DFT results

r²SCAN predicts that the point defect Ca(Hf) (14-fold site) in AlHf3N [Cmcm, no. 63] (8.33% Ca) has an a-axis lattice constant of 3.321 Å, a b lattice parameter of 11.37 Å, a unit-cell edge length c of 8.995 Å, an average distance from the dopant site to its 2 nearest neighbors of 2.407 Å and a ΔV_atom/V_atom of 2.193 %.

r2SCAN+SOC predicts that the (110) surface of TiRuIrAl [F-43m] (8.5 Å film) has a work function Φ of 4.59 eV.

MACE-MPA-0 (machine-learned potential) predicts that Sr3Zn11 [Immm] has a ΔEf of -0.21 eV per atom.

HSE06 predicts that the (100) surface of Ir2Co [C2/m] (14.0 Å film) has a net magnetic moment μ of 1.10 Bohr magnetons per atom.